Simulation summary

trigonal K₂Na₅F [P-3m1, #164], (01-13)-oriented surface
functional: r²SCAN
surface formation energy: 0.18 J m-2

WRuOs [Cmcm], (010) surface
functional: r²SCAN
surface formation energy: 2.87 J m-2

hexagonal Ti₇Al [P-6m2, #187], (0001)-oriented surface
functional: r²SCAN
surface formation energy: 2.09 J m-2

orthorhombic Ti₆SiN₄ [Cmcm, #63], (130)-oriented surface
functional: r²SCAN
surface formation energy: 1.56 J m-2

Sc6O5N [P-3m1], (01-14) surface
functional: r²SCAN
surface formation energy: 1.20 J m-2

tetragonal SiC₂ [P4₃2₁2, #96], (201)-oriented surface
functional: r²SCAN
remark: may be polar
surface formation energy: 1.34 J m-2

orthorhombic Pt₂GeP₂S [Pca2₁, #29], (100)-oriented surface
functional: r²SCAN
surface formation energy: 1.37 J m-2

cubic Sc₃MnCo₄Ru₄Al₄ [P-43m, #215], (111)-oriented surface
functional: r²SCAN
surface formation energy: 2.00 J m-2

TaCr2 [Fd-3m], (111) surface, no spin
functional: r²SCAN+rVV10
surface formation energy: 4.04 J m-2

hexagonal Y₂CS [P6₃/mmc, #194], (0001)-oriented surface
functional: r²SCAN
surface formation energy: 1.49 J m-2

tetragonal AlTa₈IO₂₅ [I-4, #82], (120)-oriented surface
functional: r²SCAN
surface formation energy: 1.13 J m-2

tetragonal WTc₃ [P4₂/mmc, #131], (101)-oriented surface
functional: r²SCAN
surface formation energy: 3.04 J m-2

hexagonal Pt₂SnBi [P-6m2, #187], (11-20)-oriented surface
functional: r²SCAN
surface formation energy: 0.86 J m-2

trigonal Ca₃Pb₂Si₃O₁₁ [P3, #143], (10-11)-oriented surface
functional: r²SCAN
remark: may be polar
surface formation energy: 0.93 J m-2

tetragonal Li₂GeV₂O₈ [P-4, #81], (001)-oriented surface
functional: r²SCAN
remark: may be polar
surface formation energy: 2.13 J m-2

hexagonal SrMgMo₃O₈ [P6₃mc, #186], (10-11)-oriented surface
functional: r²SCAN+U
remark: may be polar
surface formation energy: 1.09 J m-2

hexagonal Dy₆Ga₃Sn₇ [P-6, #174], (11-20)-oriented surface
functional: r²SCAN
surface formation energy: 0.97 J m-2

D019 Co₃Pt, (0001)-oriented surface
functional: r²SCAN
surface formation energy: 2.10 J m-2

orthorhombic Zr₆ReOs₂ [Cmcm, #63], (021)-oriented surface
functional: r²SCAN
surface formation energy: 1.96 J m-2

orthorhombic TlSn₂Br₅ [Pna2₁, #33], (012)-oriented surface
functional: r²SCAN+rVV10
surface formation energy: 0.25 J m-2

tetragonal ZnGeAs₂ [P-4m2, #115], (112)-oriented surface
functional: r²SCAN+rVV10
surface formation energy: 0.81 J m-2

cubic Os₂TiAl [Fm-3m, #225], (110)-oriented surface
functional: r²SCAN
surface formation energy: 2.80 J m-2

Ba4Pb3Ti4Nb4O24 [P-43m], (100) surface
functional: r²SCAN
surface formation energy: 0.94 J m-2

NiIr3 [Pm-3m], (211) surface
functional: r²SCAN
surface formation energy: 2.67 J m-2